Crystal; System; Theory; Remark; Dissociation energy at 0 K [eV]
gas-phase dissociation NiCl2(NMe3) → NiCl(NMe3) + Cl; -; r2SCAN-D4//ωB97X-D3(BJ); not checked against measurements; 3.69
CHCl → CCl + H (gas phase); -; ωB97M-V//ωB97X-D3(BJ); "not checked against measurements; a ground state's spin is unsure"; 3.37
gas-phase dissociation Ga(allyl)Me2 → Ga(allyl)Me + CH3; -; CCSD(T)//ωB97X-D3(BJ); not checked against measurements; 3.22
the gas-phase dissociation SiH2(nPr) → SiH2 + nPr; -; ωB97M-V//ωB97X-D3(BJ); not checked against measurements; 2.50
CH₃CF₂CH₃ → CH₃CF₂ + CH₃ (gas phase); parent molecule: 2,2-difluoropropane; CCSD(T)//ωB97X-D3(BJ); not checked against measurements; 4.08
gas-phase dissociation SnCl2(OiPr) → SnCl2 + OiPr; -; r2SCAN-D4//ωB97X-D3(BJ); not checked against measurements; 1.44
gas-phase dissociation MoCpMe → MoCp + CH3; -; CCSD(T)//ωB97X-D3(BJ); "not checked against measurements; some of this molecule's thresholds have a large triples correction"; 3.15
gas-phase dissociation GeH2(OMe) → GeH(OMe) + H; -; PBE0-D3(BJ)//ωB97X-D3(BJ); not checked against measurements; 1.77
gas-phase dissociation ZnMe(OtBu) → Zn(OtBu) + CH3; -; B2GP-PLYP-D3(BJ)//ωB97X-D3(BJ); not checked against measurements; 3.15
the gas-phase dissociation Co(NMe2) → Co + NMe2; -; r2SCAN-D4//ωB97X-D3(BJ); "not checked against measurements; a ground state's spin is unsure"; 2.28
gas-phase dissociation ZrCl2(NMe2)2 → ZrCl(NMe2)2 + Cl; -; ωB97M-V//ωB97X-D3(BJ); not checked against measurements; 5.24
the gas-phase dissociation BOCl → BCl + O; -; CCSD(T)//ωB97X-D3(BJ); not checked against measurements; 8.06
CF₂ClBr → CF₂Br + Cl (gas phase); -; ωB97M-V//ωB97X-D3(BJ); not checked against measurements; 3.49
CHClBr₂ → CHClBr + Br (gas phase); -; r2SCAN-D4//ωB97X-D3(BJ); not checked against measurements; 2.38
SOCl₂ → SCl₂ + O (gas phase); -; CCSD(T)//ωB97X-D3(BJ); not checked against measurements; 4.32
gas-phase dissociation Zn(OtBu) → Zn + OtBu; -; r2SCAN-D4//ωB97X-D3(BJ); not checked against measurements; 1.38
gas-phase dissociation BCl3(OMe2) → BCl2(OMe2) + Cl; -; B2GP-PLYP-D3(BJ)//ωB97X-D3(BJ); not checked against measurements; 4.87
gas-phase dissociation IrCp(CO)(NH3) → IrCp(CO) + NH3; -; ωB97M-V//ωB97X-D3(BJ); "not checked against measurements; a ground state's spin is unsure"; 1.52
PtF₃ → PtF₂ + F (gas phase); -; r2SCAN-D4//ωB97X-D3(BJ); not checked against measurements; 2.43
gas-phase dissociation BMe2(NH3) → BMe(NH3) + CH3; -; r2SCAN-D4//ωB97X-D3(BJ); not checked against measurements; 3.78
gas-phase dissociation BMe(OH)2 → B(OH)2 + CH3; -; ωB97M-V//ωB97X-D3(BJ); not checked against measurements; 4.56
gas-phase dissociation ZrH(NHMe)3 → ZrH(NHMe)2 + NHMe; -; ωB97M-V//ωB97X-D3(BJ); not checked against measurements; 4.12
gas-phase dissociation SiCl2(NMe2) → SiCl2 + NMe2; -; r2SCAN-D4//ωB97X-D3(BJ); not checked against measurements; 2.33
the gas-phase dissociation GaCl(NMe2)2 → Ga(NMe2)2 + Cl; -; ωB97M-V//ωB97X-D3(BJ); not checked against measurements; 4.57